At the BEEF-vdW level, Co3Ir3W2 [P-6m2, hexagonal] shows a density of states within about 0.4 eV of the Fermi energy of 0.716 states/eV per atom, a spin polarization near the Fermi level of 1.61 % and a largest local spin magnetic moment μ_spin of 0.661 Bohr magnetons.

According to PET-OMat-S (machine-learned potential), Mg2Cr2O7 [C2/m] has an atomic volume of 12.2 Å3/atom.

At the HSE12s level, the (11-20) surface of InHf2C [R3m, rhombohedral] (slab thickness = 6.6 Å) shows a density of states within about 0.2 eV of the Fermi energy of 0.649 states/eV per atom.

According to HSE, Bi substituting for Sn (next to 1 Ge and 3 Sn) in Sn5Ge4Si3 [Cm] (1 in 15) has a density of states within about 0.4 eV of the Fermi energy of 0.177 states/eV per atom.

According to HSE, BaMg3Ga2 [C2/m] has a computed band gap of 0.00 eV.

According to HSE, the (11-20) surface of SrCsBr3 [R3c, rhombohedral] (slab thickness = 12.5 Å) has a computed minimum direct band gap of 5.294 eV.

At the PET-OMat-S (machine-learned potential) level, Co7Rh3 [P-6m2, hexagonal] shows a stiffness matrix element C44 of 88.99 GPa and a Poisson's ratio (Hill) of 0.260.

According to PBEsol+D3(BJ), Ga3In12Si2N13 [C2, monoclinic] (distant dopant pair) has a total spin magnetic moment of the cell of 1.925 Bohr magnetons and a largest local spin magnetic moment μ_spin of 0.143 Bohr magnetons.

At the HSE level, a neutral Mg vacancy in MgScCu2Ga2 [P-3m1] (36-atom cell, from the pure elements) (remark: doubtful: it includes the strain energy of another functional's geometry) shows a formation enthalpy of 2.04 eV.

At the GGA-PBEsol level, P substituting for N in Mo2AlN [P63/mmc] (25% P) shows a density of states within about 0.4 eV of the Fermi energy of 0.670 states/eV per atom.

According to r²SCAN, the (100) surface of NiCuSrP2 [I-4m2, tetragonal] (slab thickness = 12.0 Å) has a density of states within about 0.2 eV of the Fermi energy of 0.369 states/eV per atom.

At the r²SCAN level, Pd substituting for Co in a sheet of CoO2 (1 in 12) shows a vacuum work function of 8.06 eV.

According to GGA-PBEsol, a mercury-on-aluminum substitution (site 4 of 6) in ordered Sc0.25Al0.75N [P3m1, trigonal] (1 in every 18 substituted) has an energy of substitution of 6.22 eV.

According to GGA-PBEsol, O substituting for N (site 4 of 4) in TaNb2N3 [P-3m1] (1 in 24) has an energy of substitution of -0.64 eV.

According to r²SCAN, a nickel-on-cobalt substitution in CoHf2Ge2 [Cmmm, orthorhombic] (1 in every 6 substituted) has an a of 8.830 Å, a lattice parameter b of 8.829 Å, a c of 4.181 Å, a ⟨dNN⟩ (dopant site, 4-fold coordination) of 2.429 Å and a lattice volume change on a per-atom basis of 0.192 %.

According to r2SCAN+D3(BJ), a 2D form of Y2OBr2 [C2/m, monoclinic] (thickness 1 layer) has a mean nearest-neighbor separation of 2.488 Å, a distance between the outermost atomic planes of 6.761 Å, an a of 3.889 Å and a lattice parameter b of 6.637 Å.

At the r²SCAN level, GaAlAg4Y6 [C2/m, monoclinic] shows a formation enthalpy of -0.43 eV per atom.

At the SOGGA level, In2Sr8P [P-1, triclinic] shows a density of states within about 0.4 eV of the Fermi energy of 0.906 states/eV per atom.

At the r²SCAN level, In3Ag2Au3 [P6_3/mcm, hexagonal] shows an atomic volume of 20.5 Å3/atom.

According to r2SCAN+SOC, HfY2N3 [I4/mmm, tetragonal] has a density of states within about 0.2 eV of the Fermi energy of 0.178 states/eV per atom.

At the HSE level, a neutral vanadium-on-magnesium antisite (site 2 of 3) in VMg3O4 [P2/c, monoclinic] (32 atoms per supercell, pure elements as reference) (remark: doubtful: it includes the strain energy of another functional's geometry) shows a formation enthalpy of 0.70 eV.

According to HSE, the (001) surface of LaZrTe3 [C2/m] (9.4 Å film) has a computed band gap of 0.00 eV.

At the r²SCAN level, a neutral tellurium-on-mercury antisite (site 3 of 5) in Hg5CdSe2Te4 [Cm, monoclinic] (periodic cell with 36 atoms) shows a computed HOMO-LUMO energy gap ΔEHL of 0.000 eV.

At the GGA-PBEsol level, a lithium-on-nickel substitution (site 3 of 3) in Ni5Pd5Pt2Fe4 [Cm, monoclinic] (x_Li = 20%) shows an a of 10.50 Å, a lattice parameter b of 7.441 Å, a c of 5.248 Å, a ⟨dNN⟩ (dopant site, 12-fold coordination) of 2.608 Å and a lattice volume change on a per-atom basis of 0.624 %.